At the r2SCAN+D4 level, a neutral vacancy on the As sublattice (VAs) (site 4 of 7) in Al6BAs7 (R3m) (56 atoms per supercell) (remark: doubtful) shows a M_tot per cell of 1 μB.
According to DFT (PBEsol), Hg at the Tl position (HgTl) in Tl3CO3F (P6_3/m) (on 1 of 12 sublattice sites) (remark: doubtful) has a M_tot per cell of 0.500 μB and a maximum local spin moment of 0.104 μB.
According to r2SCAN+rVV10, a neutral vacancy on the Br sublattice (VBr) (next to 1 Ca and 2 Pb) in a sheet of CaPb2Br6 (27 atoms per supercell) has a M_tot per cell of 1 μB and a maximum local spin moment of 0.180 μB.
At the DFT (PBEsol) level, Ta at the Mo position (TaMo) (site 2 of 3) in ordered W0.25Mo0.75S0.5Se1.5 (Pm) (on 1 of 6 sublattice sites) (remark: doubtful: the moment doesn't fit the electron count, so bands are partly filled on this k-mesh) shows a M_tot per cell of 0.622 μB and a maximum local spin moment of 0.141 μB.
At the DFT (r2SCAN) level, Zn at the Na position (ZnNa) (site 1 of 2) in Na2SrSnCl6 (R3) (on 1 of 8 sublattice sites) shows a M_tot per cell of 1 μB and a maximum local spin moment of 0.460 μB.
According to HSEsol, a neutral vacancy on the Be sublattice (VBe) in BeZn3S2Se2 (Cmm2) (32 atoms per supercell) (remark: doubtful) has a M_tot per cell of 0.250 μB and a maximum local spin moment of 0.033 μB.
At the OFR2 level, Ge substituting for S in zinc-blende CdS (F-43m) (1 in 16) shows a M_tot per cell of 2 μB and a maximum local spin moment of 0.464 μB.
At the PBEsol+D3 level, a neutral Mg-on-Al antisite defect (MgAl) in NaMg2AlS4 (I-42m) (64 atoms per supercell) shows a M_tot per cell of 1 μB and a maximum local spin moment of 0.152 μB.
At the SCAN+rVV10 level, Si at the P position (SiP) in CdGeP2 chalcopyrite (6.25% Si-doped) shows a M_tot per cell of 1 μB and a maximum local spin moment of 0.172 μB.
According to PBEsol+D3(BJ), a neutral As vacancy (next to 4 Al) in GaAl3PAs3 (Pmm2) (32-atom cell) (remark: doubtful: the moment doesn't fit the electron count, so bands are partly filled on this k-mesh) has a M_tot per cell of 0.703 μB and a maximum local spin moment of 0.059 μB.
According to DFT (PBEsol), O substituting for F in SrPdF6 (R-3m) (1 in 24) has a M_tot per cell of 1 μB and a maximum local spin moment of 0.677 μB.
According to DFT (r2SCAN), Y7RuO12 (P1) (middle pair) has a M_tot per cell of 2 μB and a maximum local spin moment of 0.734 μB.
At the DFT (r2SCAN) level, Ba substituting for Y in YVO4 (I41/amd) (1 in 6) (remark: doubtful: the moment doesn't fit the electron count, so bands are partly filled on this k-mesh) shows a M_tot per cell of 0.519 μB and a maximum local spin moment of 0.054 μB.
At the mBEEF level, a neutral Zr-on-Bi antisite defect (ZrBi) (site 2 of 2) in CaBi2ZrO6 (R3) (30 atoms per supercell) shows a M_tot per cell of 1 μB.
According to DFT (r2SCAN), a neutral vacancy on the In sublattice (VIn) (site 2 of 4) in In4Al3P6As (R3m) (42 atoms per supercell) (remark: doubtful) has a M_tot per cell of 0.250 μB and a maximum local spin moment of 0.090 μB.
At the TPSSh level, a neutral vacancy on the As sublattice (VAs) in Ga5AlN5As (P3m1) (48 atoms per supercell) shows a M_tot per cell of 1 μB and a maximum local spin moment of 0.156 μB.